Relaxed structures from a DFT study of a vacancy of Al next to interstitial H in Al2O3 (C2/m)

They can include metastable forms, forms that only their symmetry keeps from distorting, and reference structures, such as a clean host or a free molecule. Many lattices were held, and may come from another functional. Learned potentials proposed many of the starting structures, and made any amorphous part.

A supercell with the defect (39 Al, 1 H and 60 O atoms, charge -1, net moment 1 μB), relaxed in r2SCAN:
100
Lattice="4.5511 -7.275 5.4425 -4.5511 -7.275 -5.4425 2.7066 0 -10.9108" pbc="T T T"
Al -1.186 -7.142 -14.756
O -0.794 -7.253 -13.039
Al -1.07 -8.729 -11.912
Al -1.092 -5.855 -11.861
O 0.73 -8.718 -11.275
O 0.753 -5.806 -11.283
O 0.753 -2.921 -11.282
O 0.768 -11.639 -11.124
Al 2.726 -11.639 -10.861
O -1.234 -7.264 -10.526
Al 0.539 -10.208 -9.86
Al 0.624 -7.302 -9.909
Al 0.614 -4.364 -9.902
O 2.37 -13.026 -9.652
O 2.37 -10.253 -9.652
O 2.46 -7.33 -9.58
O 2.461 -4.364 -9.588
O 2.46 -1.398 -9.579
Al 3.365 -8.861 -9.314
Al -2.534 -7.275 -9.288
Al 3.374 -5.849 -9.296
Al 3.375 -2.878 -9.296
O 0.264 -8.73 -8.756
O 0.337 -5.834 -8.778
O 0.337 -2.895 -8.778
O 0.148 -11.64 -8.702
O 3.757 -8.75 -7.596
O -2.118 -7.274 -7.59
O 3.794 -5.825 -7.592
O 3.794 -2.903 -7.593
O 3.86 -11.639 -7.504
Al 0.685 -11.64 -7.059
Al 0.693 -8.73 -7.061
Al 0.719 -5.813 -7.06
Al 0.719 -2.916 -7.06
O 1.636 -13.085 -6.779
O 1.636 -10.194 -6.779
O 1.637 -7.284 -6.774
O 1.666 -4.365 -6.78
O 1.637 -1.445 -6.774
Al 3.481 -7.275 -6.47
Al -2.388 -5.796 -6.491
Al 3.56 -4.364 -6.456
Al 3.459 -10.149 -6.419
Al -2.468 -8.71 -6.436
O -0.618 -11.639 -5.831
O -0.606 -8.741 -5.824
O 5.281 -7.285 -5.832
O -0.584 -5.835 -5.826
O -0.584 -2.893 -5.826
O 3.324 -11.639 -5.069
O 3.317 -8.74 -5.084
O -2.574 -7.281 -5.072
O 3.289 -5.835 -5.09
O 3.289 -2.894 -5.09
Al -0.76 -10.161 -4.485
Al 5.176 -8.702 -4.467
Al -0.854 -4.364 -4.453
Al -0.772 -7.281 -4.441
Al 5.091 -5.796 -4.418
O 1.079 -13.094 -4.143
O 1.079 -10.184 -4.143
O 1.072 -7.283 -4.138
O 1.041 -4.364 -4.137
O 1.072 -1.445 -4.138
Al 2.013 -11.639 -3.856
Al 1.988 -5.812 -3.853
Al 1.987 -2.916 -3.853
Al 2.017 -8.727 -3.846
O -1.092 -11.639 -3.404
O -1.048 -8.759 -3.305
O 4.815 -7.274 -3.314
O -1.078 -5.828 -3.321
O -1.078 -2.9 -3.321
H -0.688 -11.639 -2.522
O 2.544 -11.639 -2.21
O 2.433 -8.729 -2.148
O 2.374 -5.832 -2.139
O 2.374 -2.896 -2.139
Al -0.653 -8.857 -1.584
Al 5.244 -7.274 -1.619
Al -0.658 -5.85 -1.622
Al -0.658 -2.878 -1.621
O 0.247 -7.33 -1.328
O 0.25 -4.364 -1.328
O 0.247 -1.399 -1.327
O 0.323 -13.011 -1.24
O 0.323 -10.268 -1.241
Al 2.163 -10.207 -1.048
Al 2.083 -7.293 -0.994
Al 2.093 -4.364 -1.012
O 3.946 -7.262 -0.381
O 1.944 -11.639 0.217
O 1.978 -8.722 0.37
O 1.949 -5.826 0.352
O 1.949 -2.902 0.352
Al 3.78 -8.722 1.001
Al 3.791 -5.842 0.958
O 3.504 -7.244 2.137
Al 3.898 -7.147 3.858

A supercell with the defect (39 Al, 1 H and 60 O atoms, charge -1, net moment 1 μB), relaxed in HSE06:
100
Lattice="4.5511 -7.275 5.4425 -4.5511 -7.275 -5.4425 2.7066 0 -10.9108" pbc="T T T"
Al -1.191 -7.14 -14.757
O -0.801 -7.251 -13.038
Al -1.071 -8.73 -11.914
Al -1.094 -5.862 -11.851
O 0.728 -8.716 -11.28
O 0.752 -5.807 -11.285
O 0.752 -2.92 -11.285
O 0.763 -11.639 -11.124
Al 2.724 -11.639 -10.863
O -1.235 -7.263 -10.522
Al 0.54 -10.209 -9.861
Al 0.627 -7.303 -9.909
Al 0.617 -4.364 -9.901
O 2.367 -13.026 -9.658
O 2.367 -10.252 -9.658
O 2.461 -7.33 -9.58
O 2.463 -4.364 -9.589
O 2.461 -1.398 -9.58
Al 3.36 -8.863 -9.315
Al -2.538 -7.276 -9.286
Al 3.372 -5.85 -9.296
Al 3.373 -2.878 -9.296
O 0.269 -8.73 -8.757
O 0.343 -5.834 -8.779
O 0.343 -2.895 -8.779
O 0.147 -11.639 -8.701
O 3.75 -8.753 -7.596
O -2.122 -7.274 -7.589
O 3.788 -5.824 -7.592
O 3.788 -2.904 -7.592
O 3.862 -11.639 -7.5
Al 0.685 -11.639 -7.06
Al 0.695 -8.731 -7.062
Al 0.72 -5.814 -7.06
Al 0.72 -2.915 -7.06
O 1.637 -13.083 -6.781
O 1.637 -10.196 -6.78
O 1.636 -7.284 -6.773
O 1.664 -4.364 -6.779
O 1.635 -1.444 -6.773
Al 3.48 -7.274 -6.472
Al -2.389 -5.794 -6.491
Al 3.556 -4.364 -6.456
Al 3.457 -10.142 -6.408
Al -2.469 -8.709 -6.435
O -0.62 -11.639 -5.835
O -0.605 -8.742 -5.826
O 5.279 -7.287 -5.837
O -0.584 -5.836 -5.828
O -0.584 -2.893 -5.827
O 3.325 -11.639 -5.069
O 3.316 -8.74 -5.079
O -2.573 -7.282 -5.068
O 3.288 -5.837 -5.088
O 3.288 -2.892 -5.088
Al -0.759 -10.161 -4.488
Al 5.179 -8.701 -4.467
Al -0.852 -4.364 -4.454
Al -0.772 -7.281 -4.44
Al 5.091 -5.795 -4.418
O 1.082 -13.093 -4.146
O 1.082 -10.184 -4.145
O 1.072 -7.283 -4.138
O 1.043 -4.364 -4.137
O 1.072 -1.445 -4.138
Al 2.014 -11.639 -3.856
Al 1.986 -5.812 -3.853
Al 1.986 -2.916 -3.853
Al 2.013 -8.727 -3.843
O -1.087 -11.639 -3.41
O -1.042 -8.761 -3.305
O 4.82 -7.274 -3.315
O -1.073 -5.827 -3.321
O -1.074 -2.901 -3.321
H -0.678 -11.639 -2.533
O 2.545 -11.639 -2.211
O 2.429 -8.729 -2.146
O 2.367 -5.833 -2.138
O 2.368 -2.895 -2.137
Al -0.65 -8.859 -1.584
Al 5.246 -7.273 -1.62
Al -0.655 -5.852 -1.621
Al -0.655 -2.877 -1.62
O 0.247 -7.331 -1.326
O 0.249 -4.364 -1.327
O 0.247 -1.397 -1.326
O 0.324 -13.008 -1.243
O 0.324 -10.27 -1.243
Al 2.163 -10.209 -1.049
Al 2.082 -7.294 -0.993
Al 2.091 -4.364 -1.012
O 3.946 -7.261 -0.384
O 1.947 -11.639 0.216
O 1.978 -8.721 0.374
O 1.949 -5.827 0.354
O 1.949 -2.901 0.354
Al 3.779 -8.722 1.003
Al 3.791 -5.843 0.955
O 3.51 -7.243 2.137
Al 3.901 -7.145 3.859

A supercell with the defect (39 Al, 1 H and 60 O atoms, charge -1, net moment 1 μB), relaxed in PBEsol:
100
Lattice="4.5511 -7.275 5.4425 -4.5511 -7.275 -5.4425 2.7066 0 -10.9108" pbc="T T T"
Al -1.176 -7.14 -14.754
O -0.771 -7.254 -13.039
Al -1.071 -8.721 -11.909
Al -1.081 -5.826 -11.89
O 0.733 -8.725 -11.264
O 0.764 -5.814 -11.262
O 0.764 -2.914 -11.262
O 0.775 -11.639 -11.129
Al 2.727 -11.639 -10.861
O -1.231 -7.263 -10.539
Al 0.532 -10.202 -9.864
Al 0.621 -7.296 -9.911
Al 0.611 -4.364 -9.901
O 2.371 -13.021 -9.649
O 2.37 -10.256 -9.65
O 2.459 -7.335 -9.575
O 2.458 -4.364 -9.581
O 2.458 -1.393 -9.575
Al 3.375 -8.862 -9.311
Al -2.524 -7.274 -9.293
Al 3.376 -5.851 -9.291
Al 3.376 -2.876 -9.291
O 0.246 -8.728 -8.759
O 0.321 -5.834 -8.775
O 0.321 -2.895 -8.775
O 0.137 -11.639 -8.707
O 3.78 -8.75 -7.597
O -2.102 -7.275 -7.59
O 3.808 -5.828 -7.587
O 3.808 -2.9 -7.587
O 3.87 -11.639 -7.515
Al 0.687 -11.639 -7.058
Al 0.685 -8.729 -7.061
Al 0.718 -5.812 -7.058
Al 0.718 -2.917 -7.058
O 1.634 -13.09 -6.777
O 1.634 -10.189 -6.777
O 1.639 -7.285 -6.774
O 1.674 -4.364 -6.778
O 1.639 -1.444 -6.774
Al 3.48 -7.282 -6.466
Al -2.383 -5.801 -6.488
Al 3.562 -4.364 -6.457
Al 3.47 -10.177 -6.448
Al -2.468 -8.711 -6.437
O -0.617 -11.639 -5.82
O -0.609 -8.738 -5.815
O 5.285 -7.278 -5.822
O -0.582 -5.833 -5.816
O -0.582 -2.896 -5.816
O 3.326 -11.639 -5.07
O 3.32 -8.741 -5.097
O -2.576 -7.276 -5.083
O 3.287 -5.832 -5.096
O 3.287 -2.896 -5.096
Al -0.763 -10.167 -4.479
Al 5.172 -8.707 -4.47
Al -0.77 -7.284 -4.442
Al 5.083 -5.801 -4.421
Al -0.859 -4.364 -4.448
O 1.075 -13.094 -4.135
O 1.075 -10.184 -4.136
O 1.071 -7.285 -4.137
O 1.034 -4.364 -4.134
O 1.071 -1.443 -4.137
Al 2.018 -11.639 -3.855
Al 2.028 -8.729 -3.85
Al 1.989 -5.811 -3.851
Al 1.989 -2.917 -3.851
O -1.103 -11.639 -3.387
O -1.066 -8.758 -3.306
O 4.796 -7.276 -3.317
O -1.09 -5.833 -3.324
O -1.091 -2.895 -3.324
H -0.672 -11.64 -2.5
O 2.559 -11.639 -2.203
O 2.45 -8.729 -2.147
O 2.39 -5.831 -2.135
O 2.39 -2.897 -2.135
Al -0.659 -8.858 -1.586
Al 5.236 -7.275 -1.619
Al -0.666 -5.849 -1.621
Al -0.666 -2.879 -1.621
O 0.249 -7.332 -1.33
O 0.252 -4.364 -1.33
O 0.249 -1.396 -1.33
O 0.321 -13.002 -1.248
O 0.32 -10.277 -1.247
Al 2.168 -10.203 -1.045
Al 2.083 -7.292 -0.995
Al 2.093 -4.364 -1.008
O 3.942 -7.265 -0.373
O 1.938 -11.639 0.222
O 1.947 -5.824 0.348
O 1.947 -2.904 0.348
O 1.975 -8.727 0.358
Al 3.781 -8.72 1
Al 3.788 -5.837 0.963
O 3.485 -7.245 2.136
Al 3.892 -7.146 3.856

A supercell with the defect (39 Al, 1 H and 60 O atoms, charge -1, net moment 1 μB), relaxed in RPBE:
100
Lattice="4.5511 -7.275 5.4425 -4.5511 -7.275 -5.4425 2.7066 0 -10.9108" pbc="T T T"
Al -1.178 -7.14 -14.755
O -0.757 -7.255 -13.045
Al -1.067 -8.723 -11.916
Al -1.08 -5.831 -11.895
O 0.739 -8.724 -11.264
O 0.764 -5.809 -11.27
O 0.765 -2.918 -11.27
O 0.78 -11.639 -11.138
Al 2.728 -11.639 -10.859
O -1.237 -7.262 -10.542
Al 0.532 -10.204 -9.861
Al 0.615 -7.298 -9.908
Al 0.606 -4.364 -9.9
O 2.371 -13.017 -9.633
O 2.371 -10.261 -9.634
O 2.454 -7.334 -9.573
O 2.454 -4.364 -9.58
O 2.453 -1.394 -9.573
Al 3.374 -8.862 -9.312
Al -2.524 -7.274 -9.291
Al 3.374 -5.851 -9.293
Al 3.374 -2.876 -9.293
O 0.23 -8.729 -8.755
O 0.304 -5.834 -8.774
O 0.304 -2.895 -8.774
O 0.121 -11.639 -8.704
O 3.794 -8.748 -7.602
O -2.084 -7.274 -7.593
O 3.824 -5.827 -7.595
O 3.824 -2.9 -7.595
O 3.868 -11.639 -7.546
Al 0.684 -11.639 -7.061
Al 0.685 -8.728 -7.063
Al 0.714 -5.811 -7.06
Al 0.714 -2.917 -7.06
O 1.636 -13.089 -6.785
O 1.636 -10.189 -6.785
O 1.641 -7.283 -6.781
O 1.674 -4.364 -6.786
O 1.64 -1.445 -6.781
Al 3.47 -10.173 -6.452
Al 3.484 -7.28 -6.473
Al -2.381 -5.799 -6.49
Al 3.566 -4.364 -6.465
Al -2.46 -8.71 -6.44
O -0.611 -11.639 -5.815
O -0.602 -8.739 -5.812
O 5.289 -7.279 -5.822
O -0.577 -5.833 -5.813
O -0.577 -2.896 -5.813
O 3.318 -11.639 -5.081
O 3.314 -8.741 -5.099
O -2.58 -7.277 -5.082
O 3.284 -5.832 -5.1
O 3.284 -2.896 -5.1
Al -0.766 -10.166 -4.471
Al 5.166 -8.706 -4.466
Al -0.774 -7.283 -4.436
Al 5.083 -5.8 -4.418
Al -0.862 -4.364 -4.441
O 1.073 -13.094 -4.128
O 1.073 -10.185 -4.127
O 1.07 -7.284 -4.13
O 1.034 -4.364 -4.128
O 1.07 -1.444 -4.13
Al 2.02 -11.639 -3.853
Al 1.993 -5.811 -3.851
Al 1.993 -2.917 -3.851
Al 2.028 -8.729 -3.848
O -1.123 -11.639 -3.374
O -1.08 -8.757 -3.3
O 4.781 -7.275 -3.313
O -1.106 -5.831 -3.315
O -1.107 -2.897 -3.315
H -0.693 -11.639 -2.498
O 2.576 -11.639 -2.205
O 2.467 -8.73 -2.15
O 2.407 -5.832 -2.139
O 2.407 -2.896 -2.139
Al -0.657 -8.859 -1.585
Al 5.235 -7.275 -1.62
Al -0.659 -5.85 -1.62
Al -0.659 -2.878 -1.62
O 0.323 -13.003 -1.254
O 0.323 -10.276 -1.253
O 0.254 -7.332 -1.333
O 0.259 -4.364 -1.333
O 0.255 -1.396 -1.334
Al 2.17 -10.204 -1.047
Al 2.09 -7.293 -0.998
Al 2.1 -4.364 -1.011
O 3.949 -7.264 -0.37
O 1.936 -11.639 0.233
O 1.943 -5.824 0.348
O 1.944 -2.904 0.348
O 1.971 -8.726 0.36
Al 3.777 -8.721 1.007
Al 3.785 -5.838 0.971
O 3.471 -7.246 2.142
Al 3.894 -7.145 3.857
